formula & space group & case & theory & remark & result \\
\hline
In3Ga3S8 & Imm2 & - & DFT-LDA & - & density of states within about 0.4 eV of the Fermi energy 0.263 states/eV per atom \\
Ga$_8$TeSe$_3$S$_4$ & #6 & neutral tellurium on the selenium site (Te$_{Se}$) (site 2 of 3), 32-atom cell, from the pure elements & r²SCAN+D4 & - & formation energy 0.7 eV \\
Hf$_3$Zr$_3$In & #176 & - & rev-vdW-DF2 & - & density of states within about 0.4 eV of the Fermi energy 1.038 states/eV per atom \\
W$_2$N$_3$ & - & sheet & r²SCAN & - & workfunction 7.1 eV \\
BaPb2S3 & P-3m1 & neutral Pb-on-S antisite (next to 6 Pb), 24-atom cell & PBEsol+SOC & - & net spin magnetisation per cell 0.039 μ_B; maximum atom-resolved spin moment 0.001 μ_B \\
Pt2B & Fddd & - & GGA-PBEsol & - & density of states within about 0.4 eV of the Fermi energy 0.308 states/eV per atom \\
Sr2Cu3O5 & Cmmm & - & GGA-PBEsol & - & density of states within about 0.4 eV of the Fermi energy 0.265 states/eV per atom \\
Cu$_2$FeAlO$_4$ & #164 & (11$\bar{2}$0) surface plane, 7.0 Å film & BEEF-vdW & doubtful: the run may have ended in a false, metastable or unconverged electronic or spin state & E$_{vac}$ − E$_{CBM}$ 4.8 eV \\
In$_6$GaP$_4$As$_3$ & #8 & sulfur substitutional on arsenic (S$_{As}$) (next to 4 In), 1 in 9 & PET-OMAD-S (machine-learned potential) & - & energy of substitution -0.6 eV \\
SrGeN$_2$ & #14 & neutral germanium vacancy (V$_{Ge}$), 32-atom cell & DD-r²SCANH & - & calculated width of the largest electronic gap close to E$_F$ 2.200 eV; calculated occupied-unoccupied gap 2.200 eV; net spin magnetisation per cell 4 μ_B; maximum atom-resolved spin moment 0.681 μ_B \\
Zn$_4$Ga$_5$Al$_2$ & #12 & (1 0 0) surface plane, 10.4 Å film & PET-OMat-S (machine-learned potential) & - & specific surface energy 0.4 J/m^2 \\
Pt$_2$Mg$_3$ & #12 & - & r²SCAN+SOC & - & density of states within about 0.4 eV of the Fermi energy 0.369 states/eV per atom \\
Nb$_2$CuSn & #123 & neutral copper vacancy (V$_{Cu}$), 32-atom cell & r²SCAN & - & density of states within about 0.4 eV of the Fermi energy 0.504 states/eV per atom \\
ZrTa2Ir9 & P4/mmm & neutral Ir vacancy (site 3 of 4), 24-atom cell & GGA-PBEsol & - & density of states within about 0.4 eV of the Fermi energy 0.595 states/eV per atom \\
chalcopyrite CuAlS$_2$ & #122 & zirconium substitutional on aluminum (Zr$_{Al}$), 1 in 10 & r²SCAN+D3(BJ) & - & net spin magnetisation per cell 1 μ_B; maximum atom-resolved spin moment 0.542 μ_B \\
BaIrPdIn$_2$ & #129 & (1 0 0) surface plane, 4.7 Å film & HSEsol+SOC & doubtful & density of states within about 0.2 eV of the Fermi energy 0.373 states/eV per atom \\